Simulation summary

N12 predicts that W_Ti in cubic Ti4Co7Ge6 (Im-3m) (sublattice concentration 1/8) (remark: doubtful: it includes the strain energy of another functional's geometry) has a substitution energy of 2.74 eV.